Computed values

Task: estimate the PET-OMat-S (machine-learned potential) result for the Zr$_{4}$CoPd (1 1 0) surface (space group No. 124) (slab thickness = 9.1 Å).
Answer: surface energy γ 1.35 J/m²

Task: estimate the r2SCAN result for the Ca$_{5}$Zn$_{4}$Ge (1 1 0) surface (space group No. 123) (slab thickness = 5.1 Å).
Answer: surface energy γ 0.67 J/m²

Q: What does HSE06 give for the Co$_{2}$V$_{2}$O$_{7}$ (1 1 0) surface (space group No. 12) (slab thickness = 9.8 Å)?
A: The surface energy γ is 0.33 J/m².

Task: estimate the r2SCAN result for the (100) surface of TaWMo (space group Fmm2) (4.8 Å film).
Answer: surface energy γ 3.68 J/m²